Calculations on an atomically thin sheet of hexagonal graphite (C) (5 layers) with LDA (remark: doubtful: differences from other cells or methods may come from unequal k-meshes, smearings or other settings) yield a cleaving energy of 0.2 J/m2.

Calculations on a sheet of GeBi2Te4 (R3m) (1 layer) with r2SCAN+rVV10 yield a cleaving energy of 0.3 J/m2.

Calculations on an atomically thin sheet of skippenite (Bi<sub>2</sub>Se<sub>2</sub>Te) (No. 166) (2 layers) with MACE-MPA-0+D3(BJ) (machine-learned potential) yield a cleaving energy of 0.4 J/m2.

Calculations on an atomically thin sheet of AlO<sub>3</sub>Sc (No. 156) (2 layers) with MACE-MPA-0+D3(BJ) (machine-learned potential) yield a cleaving energy of 1.2 J/m2.

With PBE+D3(BJ), we obtain for an atomically thin sheet of Pt<sub>2</sub>SSe<sub>2</sub>Te (No. 156) (3 layers) a cleaving energy of 0.8 J/m2.

Calculations on an atomically thin sheet of Bi<sub>2</sub>S<sub>3</sub>Sb<sub>2</sub>Te<sub>3</sub> (No. 8) (1 layer) with PBE+D3(BJ) yield a cleaving energy of 0.4 J/m2.

With r2SCAN+D3(BJ), we obtain for an atomically thin sheet of SSeZr (No. 12) (1 layer) a cleaving energy of 0.3 J/m2.

Calculations on an atomically thin sheet of ordered HfS<sub>1.5</sub>Se<sub>0.5</sub> (No. 8) (1 layer) with rVV10 yield a cleaving energy of 0.4 J/m2.

Calculations on an atomically thin sheet of CdPtSb<sub>3</sub> (No. 107) (1 layer) with PBE+D3(BJ) yield a cleaving energy of 0.8 J/m2.

With rev-vdW-DF2, we obtain for a sheet of 3R-MoS2 (R3m) (1 layer) a cleaving energy of 0.4 J/m2.

Calculations on a sheet of CdCl2-type CdBr2 (R-3m) (3 layers) with PET-MAD-S 1.6+D3(BJ) (machine-learned potential) yield a cleaving energy of 0.2 J/m2.

With rVV10, we obtain for an atomically thin sheet of B<sub>2</sub>CTe (No. 160) (4 layers) a cleaving energy of 0.7 J/m2.